First-principles data

vanadium molybdenum boride (V₃Mo₂B₆) (space group Cmmm, #65), (010) facet by r²SCAN => work function 4.7 eV